ScPdCu2Ni2 (Imm2) / MS2 (remark: doubtful: it includes the strain energy of another functional's geometry) / alloy formation enthalpy from the F-43m parent compounds ScPdNi4 and ScPdCu4 -2.506 meV/atom
ScPdCu3Ni (R3m) / DFT-HSE06 (remark: doubtful: it includes the strain energy of another functional's geometry) / alloy formation enthalpy from the F-43m parent compounds ScPdNi4 and ScPdCu4 -19.32 meV/atom